DFT results

InGaZnO₄ with an amorphous structure, Zn atom (bonded to 4 O; 3.21 Å from the defect) at an O vacancy holding one H (charge -1; as H on metal; the missing O was bonded to 1 Ga and 2 Zn; nearest metals Ga at 1.7 Å, Zn at 1.9 Å, Zn at 2.1 Å, Ga at 3.2 Å and Ga at 3.6 Å)
functional: HSE06 on r²SCAN geometries
remark: such values missed their lab check; a learned potential made the glass; it may ionize in a larger cell; metals trap two of the electrons, and in HSE06 such forms are almost never as stable as charge +1
quadrupole coupling C_Q of ⁶⁷Zn: -19.2 MHz